Calculated properties

formula; case; functional; shortest Zn-Mo distance (adsorbate Zn, surface Mo) [angstrom]; shortest C-Mo distance (adsorbate C, surface Mo) [angstrom]; longest Zn–C bond in the adsorbed species [angstrom]; carbon–carbon bond length in the adsorbate [angstrom]
Zn(C2H5)2 on Mo(110) at an initial Cp coverage of 2.3 nm⁻²; in-plane cell area 1.75 nm²; rev-vdW-DF2; 2.62; 2.40; 2.24; 1.53